First-principles data

Formula	Symmetry	Functional	⟨ħω_p⟩ [eV]
Y2AsS	R-3m	r²SCAN, from the Fermi surface	4.93
Tl2Nb3Se6	R32	r²SCAN, from the Fermi surface	1.86
SrPtIn2	Cmcm	r²SCAN, from the Fermi surface	4.22
SrAg8Al4	I4/mmm	r²SCAN, from the Fermi surface	4.77
Ir2Ge3	R-3c	r²SCAN, from the Fermi surface	3.34
BaTiSe3	P63/mmc	r²SCAN+rVV10, from the Fermi surface	1.32
Pt5InP	P4/mmm	r²SCAN, from the Fermi surface	3.47
Sc2RuIn	Fm-3m	r²SCAN, from the Fermi surface	4.50